Q: What does r²SCAN ΔSCF on r²SCAN+rVV10 geometries give for a surface Ga atom (bonded to 4 O, and to O of the adsorbate; 2.3 Å below the adsorbate-free surface's top heavy atom) beside intact adsorbed MeOH on a-InGaZnO<sub>4</sub> with OH coverage of 6.9 nm⁻² (adsorbed at a surface density of 0.86 × 10¹⁴ per cm²) (remark: its lab check passed, but had no case like this; one small patch, and a learned potential made the glass; the surface is metastable, as it has a lower form; its calibration, in a metal, may not carry over; at best metastable, as a reacted form is lower)?
A: The Ga 2p3/2 core-level binding energy (CLBE, from the surface's pre-adsorption vacuum level, aligned to one measured peak) is 1122.27 eV.